Li3Mg5PbBi3 in R3m | r2SCAN+rVV10 | electron eff. mass (ab plane) 0.28 m0 | effective mass of electrons along the crystallographic c axis 0.27 m0
triclinic CsAuBr6 in No. 2 | r2SCAN+rVV10 | electron effective mass at 18° from the b axis 0.71 m0 | electron effective mass along an axis tilted 17 degrees from [10−1] 1.4 m0 | electron effective mass along an axis tilted 32 degrees from [111] 11 m0